Relaxed structures from a DFT study of Y on Al's site at the threading mixed (a+c) dislocation in AlN (P63mc)

They can include metastable forms and reference structures, such as a clean host or a free molecule. Learned potentials proposed many of the starting structures, and made any amorphous part.

The defect in the dipole's cell (Al335N336Y, charge -2), relaxed in r2SCAN:
672
Lattice="18.421 -18.8895 1.8583 18.7425 18.8895 -2.6399 0 0 9.9566" pbc="T T T"
N 22.89 11.664 -1.534
N 16.683 11.785 -1.466
Al 27.48 7.237 -1.384
N 19.822 11.716 -1.421
N 15.258 14.649 -1.359
Al 25.93 9.857 -1.253
N 21.57 14.388 -1.261
Al 13.479 9.98 -1.211
N 18.483 14.451 -1.222
Al 24.427 7.212 -1.069
Al 26.062 4.579 -1.03
Al 15.1 7.223 -1.03
Al 22.865 9.879 -0.992
Al 16.629 9.953 -0.963
Al 24.456 12.525 -1.004
Al 15.092 12.792 -0.956
Al 18.247 7.23 -0.898
Al 21.358 7.211 -0.911
Al 19.772 9.912 -0.894
N 20.424 17.12 -0.937
N 17.346 17.218 -0.883
Al 27.881 2.02 -0.756
Al 16.827 4.528 -0.815
Al 19.95 4.527 -0.779
Al 23.03 4.523 -0.842
Al 18.284 12.632 -0.784
Al 21.397 12.581 -0.809
Al 24.837 1.847 -0.681
Al 34.521 1.03 -0.561
Al 31.408 1.217 -0.598
Al 18.672 1.829 -0.591
Al 21.759 1.824 -0.615
Al 20.083 15.306 -0.551
Al 16.953 15.383 -0.581
Al 29.561 -0.523 -0.479
Al 26.636 -0.82 -0.425
N 31.875 4.688 -0.245
Al 18.942 18.039 -0.214
Al 28.499 -3.528 -0.072
Al 9.447 0.456 -0.069
Al 33.413 3.715 -0.038
N 7.093 4.403 -0.019
Al 6.565 0.783 0.067
Al 3.513 0.878 0.089
Al 13.173 -3.678 0.244
N 8.818 7.064 0.271
Al 30.258 -6.164 0.358
Al 5.432 3.539 0.397
N 28.995 4.628 0.373
N 10.363 9.841 0.378
N 10.376 4.257 0.465
N 27.439 7.246 0.495
Al 8.622 3.433 0.597
N 11.961 7.102 0.614
N 25.896 9.88 0.631
Al 11.761 -6.371 0.726
N 8.721 -4.667 0.65
Al 7.183 6.196 0.687
N 13.515 9.954 0.706
N 7.168 -7.274 0.808
Al 30.567 3.824 0.783
N 24.411 7.213 0.817
N 13.674 4.409 0.943
N 26.05 4.56 0.851
Al 29.019 6.387 0.921
N 15.12 7.198 0.883
N 16.658 9.934 0.94
N 22.849 9.891 0.9
N 24.416 12.562 0.883
Al 10.248 -9.02 0.999
Al 10.273 -3.873 1.016
Al 10.359 6.121 1.013
N 18.263 7.215 1.004
N 21.361 7.206 0.984
N 19.777 9.913 1.006
N 15.176 12.764 0.972
N 27.919 1.951 1.132
N 16.848 4.502 1.093
N 19.967 4.512 1.121
N 23.039 4.512 1.051
Al 11.927 8.978 1.131
Al 27.468 9.002 1.062
N 18.302 12.643 1.121
N 21.381 12.604 1.088
Al 8.74 -6.415 1.221
N 5.828 -4.574 1.184
N 24.856 1.826 1.219
N 34.524 1.116 1.341
N 31.398 1.443 1.29
N 12.499 1.613 1.32
N 15.6 1.768 1.302
N 18.691 1.808 1.311
N 21.777 1.808 1.285
Al 25.979 6.344 1.326
Al 13.485 11.84 1.262
N 20.095 15.346 1.346
N 17.085 15.421 1.332
N 32.713 -1.519 1.373
N 29.562 -0.536 1.405
Al 27.623 3.74 1.415
Al 13.55 6.265 1.387
Al 15.059 9.042 1.423
Al 24.403 8.985 1.384
N 7.805 -1.97 1.511
N 20.501 -0.899 1.514
N 23.575 -0.894 1.489
N 26.639 -0.839 1.471
Al 12.153 3.446 1.523
Al 22.922 6.309 1.548
N 4.748 -1.83 1.626
N 11.318 -1.333 1.635
N 14.344 -0.99 1.633
N 17.424 -0.911 1.559
Al 24.611 3.631 1.644
Al 16.704 6.327 1.578
Al 19.83 6.319 1.627
Al 18.21 9.024 1.569
Al 21.324 8.996 1.557
Al 16.685 11.74 1.572
Al 22.91 11.654 1.554
N 22.328 -14.385 1.723
Al 7.388 -3.749 1.745
N 19.213 -3.605 1.741
N 22.288 -3.612 1.701
N 25.372 -3.594 1.729
Al 15.315 3.591 1.701
Al 21.543 3.616 1.745
Al 19.827 11.695 1.661
N 18.936 18.092 1.681
N 19.219 -14.317 1.759
N 28.456 -3.503 1.829
Al 34.329 -0.704 1.771
N 9.419 0.486 1.794
Al 18.443 3.623 1.763
N 33.386 3.818 1.835
Al 21.582 14.363 1.824
N 16.154 -14.251 1.933
N 20.926 -11.68 1.88
N 24.067 -11.747 1.918
N 22.527 -9.023 1.916
N 20.91 -6.312 1.859
N 24.019 -6.328 1.868
N 16.158 -3.626 1.864
Al 31.317 -0.485 1.915
Al 23.362 0.918 1.922
Al 26.461 0.982 1.871
Al 29.543 1.35 1.943
Al 18.54 14.419 1.854
Al 15.566 14.485 1.914
Al 18.864 -17.948 1.999
N 17.83 -11.633 1.998
N 25.663 -9.055 2.009
N 19.415 -8.985 1.962
N 17.825 -6.3 1.962
N 27.149 -6.298 1.992
Al 4.402 -3.638 2
Al 32.233 -3.253 1.984
N 6.572 0.821 1.956
Al 14.123 0.842 2.003
N 3.53 0.908 1.986
Al 17.189 0.907 1.98
Al 20.272 0.913 1.96
N 16.333 -8.97 2.149
N 13.147 -3.755 2.109
Al 28.269 -1.674 2.146
Al 33.036 2.035 2.106
Al 20.417 17.091 2.14
Al 20.737 -15.284 2.241
N 14.768 -6.335 2.197
Al 19.002 -1.794 2.196
Al 22.08 -1.796 2.158
Al 25.169 -1.771 2.151
Al 11.178 0.526 2.176
Al 17.368 17.172 2.197
Al 17.673 -15.227 2.342
N 14.763 -11.595 2.284
N 30.298 -6.284 2.265
Al 15.938 -1.816 2.28
Al 9.489 -1.479 2.34
Al 6.358 -1.013 2.295
N 5.453 3.573 2.303
Al 22.466 -12.615 2.428
Al 20.78 -4.503 2.358
Al 23.871 -4.504 2.355
Al 26.986 -4.449 2.443
Al 12.896 -1.965 2.4
Al 3.267 -0.913 2.364
Al 19.37 -12.567 2.474
Al 20.969 -9.898 2.511
Al 24.084 -9.938 2.531
N 13.259 -8.967 2.473
Al 19.387 -7.194 2.522
Al 22.479 -7.214 2.469
Al 25.606 -7.217 2.535
Al 17.722 -4.499 2.451
N 8.638 3.437 2.489
Al 17.89 -9.87 2.635
N 11.711 -6.34 2.604
Al 30.106 -4.38 2.642
N 30.42 3.75 2.56
N 7.204 6.209 2.594
Al 16.312 -12.524 2.68
N 11.721 -11.594 2.702
Al 27.217 -9.98 2.702
Al 16.334 -7.196 2.704
Al 28.738 -7.189 2.746
Al 14.711 -4.547 2.661
Al 8.2 1.598 2.654
Al 5.122 1.747 2.672
Al 2.047 1.817 2.695
N 10.15 -3.66 2.785
N 28.951 6.372 2.801
Al 14.833 -9.847 2.907
N 10.2 -8.995 2.879
Al 31.959 4.633 2.864
N 10.41 6.11 2.935
N 27.418 8.984 2.946
Al 13.29 -7.206 3.029
Al 7.094 4.37 3.045
N 11.961 8.939 3.048
Al 13.291 -12.482 3.082
N 8.689 -6.362 3.099
Al 11.704 -4.554 3.117
N 25.924 6.316 3.213
N 13.552 11.783 3.176
Al 11.782 -9.855 3.294
N 27.521 3.675 3.281
N 13.581 6.236 3.297
Al 8.79 7.067 3.333
N 15.092 9.013 3.334
N 24.368 8.97 3.273
N 12.138 3.446 3.417
N 22.884 6.285 3.443
Al 10.343 9.867 3.447
N 22.897 11.66 3.444
Al 10.26 -7.25 3.47
N 24.546 3.594 3.537
Al 10.41 4.291 3.546
Al 29.087 4.622 3.486
N 16.707 6.302 3.484
N 19.815 6.295 3.527
N 18.229 9 3.471
N 21.312 8.987 3.453
N 16.744 11.695 3.476
N 7.298 -3.663 3.609
N 15.296 3.563 3.608
N 21.497 3.584 3.644
Al 27.481 7.236 3.594
N 19.839 11.702 3.56
N 34.398 -0.592 3.651
N 18.412 3.593 3.667
Al 11.94 7.123 3.673
Al 25.932 9.856 3.725
N 21.6 14.383 3.719
Al 8.845 -4.627 3.766
N 32.684 -3.158 3.833
N 31.349 -0.465 3.781
N 23.313 0.884 3.823
N 26.416 0.948 3.775
N 29.52 1.319 3.832
Al 13.478 9.952 3.758
N 15.627 14.373 3.78
N 18.573 14.434 3.763
N 18.878 -17.916 3.899
Al 7.219 -7.261 3.905
N 4.359 -3.591 3.89
N 14.098 0.803 3.898
N 17.154 0.871 3.879
N 20.228 0.88 3.861
Al 26.064 4.577 3.949
Al 15.101 7.211 3.95
Al 24.429 7.21 3.909
N 28.254 -1.695 4.048
N 33.033 2.095 3.991
Al 13.649 4.458 4.004
Al 16.657 9.903 4.015
Al 22.869 9.877 3.987
Al 24.46 12.524 3.974
Al 15.17 12.588 4.032
N 20.446 17.115 4.043
N 20.752 -15.255 4.142
N 18.96 -1.828 4.095
N 22.041 -1.827 4.059
N 25.137 -1.8 4.054
N 11.159 0.552 4.05
Al 23.032 4.521 4.136
Al 18.256 7.214 4.081
Al 21.361 7.207 4.067
Al 19.779 9.901 4.085
N 17.388 17.187 4.102
N 17.677 -15.185 4.233
N 15.896 -1.857 4.175
N 9.436 -1.377 4.241
Al 32.826 -1.397 4.218
N 6.311 -0.958 4.196
Al 27.882 2.018 4.228
Al 16.828 4.523 4.164
Al 19.953 4.523 4.2
Al 18.295 12.614 4.183
Al 21.405 12.578 4.167
N 22.473 -12.595 4.329
Al 5.852 -4.598 4.281
N 17.676 -4.527 4.343
N 20.745 -4.526 4.257
N 23.847 -4.527 4.259
N 12.878 -2.022 4.277
N 3.234 -0.862 4.262
Al 24.84 1.845 4.298
N 19.366 -12.544 4.368
N 20.957 -9.891 4.409
N 24.084 -9.939 4.437
N 19.356 -7.203 4.416
N 22.46 -7.225 4.371
N 25.598 -7.237 4.447
N 26.973 -4.479 4.353
Al 34.551 1.095 4.432
Al 31.389 1.295 4.393
Al 12.502 1.685 4.391
Al 15.585 1.801 4.378
Al 18.673 1.827 4.387
Al 21.761 1.822 4.364
Al 20.122 15.3 4.437
N 17.866 -9.86 4.526
N 14.647 -4.582 4.544
N 30.069 -4.489 4.545
Al 29.596 -0.523 4.489
N 8.153 1.66 4.544
Al 17.08 15.355 4.463
Al 17.394 -16.994 4.631
N 16.296 -12.491 4.565
N 27.231 -10.001 4.616
N 16.288 -7.207 4.592
Al 7.755 -2.044 4.61
Al 17.413 -0.886 4.638
Al 20.491 -0.883 4.592
Al 23.574 -0.88 4.568
Al 26.657 -0.825 4.554
N 5.09 1.795 4.57
N 2.018 1.865 4.592
N 28.742 -7.239 4.657
Al 4.725 -1.863 4.704
Al 11.291 -1.211 4.73
Al 14.333 -0.945 4.71
N 31.872 4.702 4.732
Al 19.251 -14.352 4.842
Al 22.346 -14.412 4.798
N 14.793 -9.846 4.792
Al 19.209 -3.588 4.822
Al 22.287 -3.596 4.779
Al 25.39 -3.577 4.808
Al 18.964 18.037 4.76
N 13.231 -7.23 4.912
Al 20.911 -6.3 4.937
Al 24.018 -6.311 4.941
Al 28.562 -3.531 4.925
Al 9.448 0.456 4.909
Al 33.411 3.738 4.949
Al 16.212 -14.289 5.026
N 13.249 -12.475 4.959
Al 24.063 -11.752 4.988
Al 20.941 -11.691 4.959
Al 19.43 -8.982 5.044
Al 22.528 -9.016 4.992
Al 17.835 -6.287 5.047
N 11.617 -4.631 4.985
Al 16.161 -3.6 4.95
Al 6.567 0.783 5.045
N 7.094 4.403 4.959
Al 17.866 -11.646 5.085
Al 25.652 -9.042 5.078
Al 27.152 -6.273 5.059
Al 3.517 0.879 5.067
N 11.733 -9.87 5.175
Al 16.362 -8.968 5.238
Al 13.174 -3.678 5.222
N 8.818 7.064 5.249
N 10.201 -7.277 5.349
Al 14.79 -6.315 5.292
Al 30.272 -6.174 5.32
N 28.982 4.64 5.346
Al 14.82 -11.614 5.377
Al 5.433 3.539 5.375
N 10.374 4.253 5.441
N 10.367 9.842 5.356
N 27.435 7.251 5.473
Al 13.303 -8.98 5.567
N 8.725 -4.667 5.627
Al 8.622 3.431 5.575
N 11.956 7.09 5.591
N 25.893 9.884 5.61
Al 11.761 -6.37 5.705
Al 7.183 6.196 5.665
N 13.502 9.904 5.677
Al 11.779 -11.62 5.801
N 7.172 -7.275 5.786
Al 32.496 -3.4 5.8
Al 30.556 3.866 5.766
N 26.052 4.558 5.831
N 24.41 7.214 5.796
N 13.673 4.405 5.921
Al 29.014 6.396 5.9
N 15.121 7.185 5.863
N 16.672 9.897 5.926
N 22.847 9.894 5.879
N 15.157 12.524 5.923
N 24.41 12.564 5.862
Al 10.249 -9.02 5.977
Al 10.275 -3.871 5.995
N 23.04 4.511 6.029
Al 10.356 6.115 5.992
N 18.269 7.204 5.985
N 21.361 7.206 5.963
Al 27.465 9.006 6.041
N 19.775 9.913 5.986
N 32.774 -1.476 6.121
N 27.933 1.947 6.116
N 16.849 4.497 6.072
N 19.97 4.509 6.101
Al 11.917 8.957 6.114
N 18.273 12.633 6.093
N 21.371 12.606 6.065
Al 8.742 -6.415 6.198
N 5.84 -4.576 6.162
N 24.861 1.824 6.197
Al 13.458 11.754 6.243
N 34.543 1.127 6.32
N 31.413 1.431 6.285
N 12.499 1.611 6.299
N 15.6 1.766 6.281
N 18.693 1.807 6.289
N 21.78 1.807 6.264
Al 25.978 6.344 6.304
N 20.028 15.338 6.337
N 16.889 15.393 6.347
N 26.658 -0.845 6.45
N 29.587 -0.551 6.365
Al 27.626 3.738 6.396
Al 13.549 6.259 6.367
Al 15.059 9.025 6.402
Al 24.401 8.987 6.362
N 17.386 -16.926 6.527
N 7.81 -1.97 6.489
N 17.425 -0.911 6.538
N 20.505 -0.9 6.492
N 23.584 -0.896 6.466
Al 12.153 3.443 6.503
Al 22.922 6.309 6.527
Al 21.323 8.998 6.536
Al 22.902 11.658 6.532
Al 15.207 14.306 6.516
N 4.758 -1.831 6.604
N 11.318 -1.335 6.613
N 14.344 -0.991 6.611
Al 24.613 3.63 6.622
Al 16.705 6.321 6.557
Al 19.834 6.315 6.607
Al 18.217 9.01 6.554
Al 16.691 11.694 6.583
Al 19.813 11.703 6.634
N 22.329 -14.384 6.701
N 19.222 -14.313 6.736
Al 7.394 -3.749 6.724
N 19.217 -3.605 6.72
N 22.3 -3.611 6.68
N 25.41 -3.593 6.71
Al 34.368 -0.708 6.723
Al 15.315 3.589 6.68
Al 18.444 3.621 6.742
Al 21.545 3.614 6.724
N 18.936 18.089 6.655
N 20.913 -6.311 6.837
N 24.026 -6.326 6.846
N 16.159 -3.626 6.842
N 28.585 -3.508 6.828
Al 31.351 -0.517 6.847
N 9.419 0.486 6.772
Al 26.469 0.978 6.847
N 33.386 3.819 6.819
Al 18.427 14.414 6.841
Al 21.544 14.364 6.803
N 16.157 -14.244 6.913
N 20.928 -11.678 6.858
N 24.068 -11.745 6.896
N 19.416 -8.983 6.94
N 22.529 -9.021 6.895
N 17.826 -6.299 6.941
N 6.575 0.821 6.934
Al 20.274 0.912 6.938
Al 23.366 0.917 6.9
Al 29.563 1.332 6.928
Al 18.87 -17.946 6.974
N 17.831 -11.63 6.976
N 25.665 -9.051 6.988
N 27.164 -6.297 6.97
Al 4.417 -3.639 6.981
Al 14.124 0.841 6.982
N 3.535 0.908 6.965
Al 17.19 0.906 6.958
N 16.333 -8.968 7.127
N 13.146 -3.755 7.088
Al 22.086 -1.796 7.136
Al 25.181 -1.771 7.128
Al 28.296 -1.677 7.124
Al 33.044 2.033 7.085
Al 20.407 17.088 7.121
Al 20.739 -15.282 7.219
N 14.768 -6.334 7.175
N 30.329 -6.299 7.23
Al 19.004 -1.794 7.174
Al 11.178 0.525 7.154
Al 17.362 17.194 7.172
Al 17.679 -15.217 7.324
N 14.764 -11.591 7.261
Al 20.787 -4.502 7.336
Al 23.892 -4.501 7.331
Al 15.939 -1.817 7.258
Al 9.49 -1.48 7.32
Al 6.363 -1.013 7.273
Al 3.278 -0.913 7.343
N 5.454 3.573 7.281
Al 22.467 -12.614 7.406
Al 22.483 -7.211 7.447
Al 17.724 -4.498 7.429
Al 27.05 -4.443 7.417
Al 12.897 -1.966 7.378
Al 19.372 -12.564 7.452
Al 20.971 -9.896 7.489
Al 24.086 -9.936 7.51
N 13.259 -8.965 7.451
Al 19.389 -7.192 7.5
Al 25.614 -7.211 7.516
N 8.638 3.437 7.468
N 30.417 3.76 7.534
Al 17.892 -9.868 7.614
N 11.709 -6.339 7.583
Al 14.711 -4.546 7.639
N 32.062 -3.805 7.583
Al 8.201 1.598 7.633
N 7.204 6.208 7.573
Al 16.314 -12.517 7.658
N 11.718 -11.589 7.681
Al 27.218 -9.977 7.68
Al 16.335 -7.194 7.682
Al 28.749 -7.181 7.724
Al 5.125 1.747 7.651
Al 2.05 1.817 7.673
Al 30.292 -4.447 7.756
N 10.146 -3.66 7.765
Al 31.959 4.633 7.847
N 28.949 6.374 7.781
Al 14.833 -9.844 7.885
N 10.198 -8.992 7.858
N 10.41 6.111 7.915
N 27.417 8.986 7.925
Al 13.289 -7.204 8.007
Al 7.095 4.37 8.023
N 11.961 8.944 8.032
Al 13.29 -12.47 8.062
N 8.685 -6.36 8.077
Al 11.702 -4.553 8.097
N 25.922 6.318 8.191
N 13.521 11.807 8.164
Al 11.78 -9.85 8.272
N 27.52 3.679 8.26
N 13.581 6.24 8.277
Al 8.789 7.067 8.312
N 15.084 9.03 8.312
N 24.364 8.973 8.252
Al 10.258 -7.247 8.448
N 12.139 3.447 8.395
N 22.881 6.287 8.422
N 21.305 8.993 8.432
Al 10.34 9.868 8.424
N 24.544 3.596 8.515
Al 10.412 4.293 8.526
Al 29.088 4.623 8.469
N 16.704 6.308 8.462
N 19.809 6.303 8.507
N 18.21 9.027 8.457
N 7.288 -3.663 8.59
N 34.377 -0.642 8.584
N 15.296 3.565 8.586
N 18.411 3.596 8.645
N 21.495 3.587 8.623
Al 8.838 -4.626 8.747
N 31.289 -0.545 8.723
Al 11.942 7.128 8.654
N 20.227 0.881 8.839
N 23.31 0.885 8.801
N 26.412 0.951 8.75
N 29.522 1.317 8.817
N 18.884 -17.916 8.876
Al 7.215 -7.258 8.884
N 4.335 -3.592 8.873
N 14.098 0.803 8.876
N 17.154 0.871 8.857
N 22.035 -1.827 9.036
N 25.123 -1.799 9.03
N 28.224 -1.693 9.026
N 11.158 0.552 9.029
N 33.026 2.066 8.962
Al 13.65 4.461 8.983
N 20.754 -15.255 9.12
Y 32.691 -2.098 9.116
N 18.957 -1.828 9.073
N 17.68 -15.186 9.215
N 20.741 -4.527 9.233
N 23.834 -4.529 9.233
N 15.895 -1.857 9.154
N 9.434 -1.378 9.22
N 6.306 -0.958 9.175
N 3.227 -0.864 9.241
N 22.473 -12.595 9.308
N 19.367 -12.544 9.347
N 22.458 -7.225 9.349
Al 5.837 -4.596 9.261
N 17.675 -4.528 9.321
N 26.936 -4.481 9.315
N 12.877 -2.022 9.256
N 20.957 -9.891 9.387
N 24.084 -9.94 9.415
N 19.355 -7.204 9.395
N 25.594 -7.238 9.425
Al 12.501 1.685 9.369
Al 15.585 1.802 9.356
N 16.296 -12.491 9.543
N 17.866 -9.86 9.505
N 14.646 -4.583 9.522
N 29.958 -4.519 9.533
Al 23.565 -0.878 9.546
N 8.152 1.66 9.523
N 5.087 1.794 9.548
Al 17.403 -16.994 9.622
N 27.229 -10.003 9.593
N 16.287 -7.207 9.57
N 28.735 -7.244 9.634
Al 7.751 -2.043 9.59
Al 17.411 -0.885 9.616
Al 20.487 -0.882 9.571
N 2.013 1.863 9.57
Al 4.718 -1.862 9.684
Al 11.29 -1.211 9.709
Al 14.333 -0.945 9.688
Al 19.254 -14.351 9.822
Al 22.347 -14.412 9.777
N 14.793 -9.846 9.77
Al 19.207 -3.588 9.8
Al 22.28 -3.596 9.756
Al 25.369 -3.577 9.78
N 13.248 -12.474 9.938
Al 20.942 -11.691 9.938
N 13.231 -7.23 9.891
Al 20.91 -6.3 9.915
Al 24.015 -6.311 9.918
Al 16.16 -3.6 9.929
Al 16.214 -14.289 10.006
Al 24.063 -11.753 9.966
Al 19.43 -8.982 10.022
Al 22.527 -9.017 9.969
Al 17.834 -6.287 10.025
Al 27.148 -6.269 10.032
N 11.616 -4.632 9.964
Al 17.866 -11.646 10.063
Al 25.651 -9.042 10.055
N 11.733 -9.869 10.153
Al 16.362 -8.968 10.217
N 10.2 -7.277 10.328
Al 14.79 -6.315 10.27
Al 14.82 -11.614 10.357
Al 13.303 -8.98 10.546
Al 11.779 -11.62 10.78
N 17.368 -16.944 11.515
